Calculated properties

Compound  Space group  System  Functional  Remark  Result
ZrSnS4  C2/m  sheet, 1 layer  HISS  -  calculated smallest direct gap 2.744 eV; hole mass (harmonic mean over directions) 0.360 m_e
monoclinic Cs2S4Sn2Sr(110)  C2/m  slab thickness = 7.9 Å  rSCAN  -  calculated smallest direct gap 1.798 eV
InAuZrTe3  P21/m  (010) surface, 8.1 Å film  HISS  -  calculated smallest direct gap 1.281 eV
triclinic I2PdSe  P-1  -  PBEsol  doubtful: the gap is so narrow that the bands may be crossed or inverted  calculated smallest direct gap 0.362 eV
Pb4SSe3  C2/m  -  HISS  -  calculated smallest direct gap 0.957 eV
Sb2STe2  R-3m  sheet, 1 layer  rVV10  -  calculated smallest direct gap 1.030 eV
Ba2HgSbBi  Cmc21  -  HISS  -  calculated smallest direct gap 0.395 eV
orthorhombic AlIn2P3(110)  Cmc21  slab thickness = 4.0 Å  HSE06  -  calculated smallest direct gap 3.079 eV
Mo2STe3  C2/m  sheet, 2 layers  rVV10  -  calculated smallest direct gap 0.985 eV
monoclinic ordered GeS0.4Se0.2Te0.4(010)  Cm  slab thickness = 5.9 Å  HISS  -  calculated smallest direct gap 0.937 eV
Fr5AuBr4  I4/mmm  (100) surface, 5.2 Å film  HISS  -  calculated smallest direct gap 3.837 eV
monoclinic Cu2HfSe3  P21/m  atomically thin sheet, 2 ML  LDA  -  calculated smallest direct gap 0.332 eV